Calculated properties

[transition-state theory on HSE06-D3(BJ)//r2SCAN+rVV10] non-crystalline SiO2 bearing 4.1 fluorine atoms per nm², etch step (*O)3SiF + HF(g) + H2O(g) → (*O)2SiF2 + *OH + H2O(g) (HF breaking the Si-O back bond, with H2O as the proton's relay), 1.45 nm² slab cell, reaction at the Si with starting bonds of 1.56 Å to F and 1.61, 1.62 and 1.64 Å to O, of which the 1.64 Å one is cleaved (remark: r2SCAN+rVV10 missed its lab check on barriers; one patch of a glass that a learned potential made; one site of one small amorphous model; the surface is metastable, as it has a lower form): log10 of the elementary-step rate constant in s⁻¹ from the adsorbed state at T = 25 °C = -3.6, log10 of the elementary-step rate constant in s⁻¹ from the adsorbed state at T = 250 °C = 2.8, log10 of the elementary-step rate constant in s⁻¹ from the adsorbed state at T = 600 °C = 6.1